When VInPbCl6 (space group No. 149) is calculated with r2SCAN+U+rVV10, the valence band edge splitting ΔE_v between spin channels is 0.20 eV and the opposite-spin conduction band edge above the CBM is 1.28 eV. We ran r2SCAN+rVV10 on CdCaRbBr5 (space group No. 15) and found that its energy separation ΔE to the next valence band is 0.01 eV.